Simulation summary

crystal; space group; case; theory; remark; result
Ti2Co4Al3; P-3m1; Si substituting for Al (14-fold site), 1 in 12; DFT (PBEsol); -; substitution energy -0.1 eV
AlGa₇P₈; Pm, No. 6; neutral Ga vacancy (site 3 of 5), 32-atom cell; HLE16; -; "net spin moment of the cell 3.002 μB; largest spin moment on one atom 0.397 μB"
NZn₃Zr₃; Fd3̄m, No. 227; Al replacing Zn (12-fold site), 1 in 12; rVV10; doubtful: it includes the strain energy of another functional's geometry; substitution energy -0.4 eV
Pd₆Sb₃Y₂(101̄0) surface; P6̄2m, No. 189; 6.6 Å film; hybrid DFT (HSE06); -; density of states within about 0.2 eV of the Fermi level 0.398 states/eV per atom
L12 AlPt₃; -; Ga replacing Al, 1 in 8; hybrid DFT (HSE06); -; substitution energy 1.0 eV
Sc2HfO5; Cmcm; -; DFT (r2SCAN); -; electron effective mass 3.48 m_e
KO₄Pt₂Rb; Amm2, No. 38; -; DFT (PBEsol); -; elastic Debye temperature 182.7 K
BGaInP₃; Cm, No. 8; neutral H at an interstitial site, 36-atom cell, from the pure elements; hybrid DFT (HSE06); doubtful: it includes the strain energy of another functional's geometry; formation energy 0.6 eV
CaB2H8; P42/m; Sr substituting for Ca, 1 in 4; OFR2; -; substitution energy -0.3 eV
Al₇As₃P₄; Cm, No. 8; neutral Al vacancy (site 4 of 7), 42-atom cell, from the pure elements; DFT (PBEsol); doubtful; formation energy 5.2 eV
Ac₂ClNO; P3m1, No. 156; I replacing Cl, 1 in 9; hybrid DFT (HSE06); -; substitution energy 1.4 eV
C₅Zr₆; C2/m, No. 12; neutral B at an interstitial site, 33-atom cell, C-rich; DFT (PBEsol); -; formation energy 0.0 eV